Calculated properties

crystal & symmetry & case & functional & remark & result \\
\hline
TaTiIr2 & P4/mmm & - & MACE-MPA-0 (machine-learned potential) & - & Hill-averaged shear modulus GH 93.21 GPa; Hill Young's modulus EH 250.5 GPa; elastic constant C11 409.8 GPa; elastic constant C12 171.5 GPa; elastic constant C13 206.0 GPa; elastic constant C33 423.2 GPa \\
EuSrO2 & P2/m & under uniaxial strain of +3.6% in the [001] direction & PET-OMat-S (machine-learned potential) & - & cell volume per atom 17.4 Å³/atom \\
bismuth oxyselenide & I4/mmm & - & HSE06@PBE & - & calculated bandgap energy 1.20 eV \\
Pb7S4Se3 & R-3m & -1% uniaxial strain along [11-20] & DFT (PBEsol) & doubtful: the gap is so narrow that the bands may be crossed or inverted & calculated minimum direct energy gap 0.162 eV \\